Calculated properties

1. extra Cu atom in PSG with P:Si = 1:8, Fermi energy at midgap: PBEsol on r2SCAN geometries (remark: not checked against measurements; the glass is a bond-switching model) most stable charge state 1 e
2. GaN [P63mc], P on N's site at the threading mixed (a+c) dislocation, Burgers vector 1/3⟨11-23⟩, line along [0001], glide plane (1-100), lowest core structure found, one defect per 10.4 Å of line: HSE06 on r2SCAN geometries (remark: not checked against measurements) most stable charge state (at the core, Fermi level at mid-gap) 0.00 e, most stable charge state (in the bulk, Fermi level at mid-gap) 0.00 e, transition level above the bulk valence band (+2/0, at the core) 1.40 eV, transition level above the bulk valence band (+1/0, in the bulk) 0.04 eV